Compound, Symmetry, Case, Functional, Remark, Surface energy per unit area [J m⁻²]
LaAu2In, P63/mmc, "(10-10) surface, 12.5 Å film", DFT-HSE06, doubtful: it includes the strain energy of another functional's geometry, 1.08
tetragonal ZrBi, P4/nmm, "(001) face, 12.6 Å film", DFT-r2SCAN, -, 0.18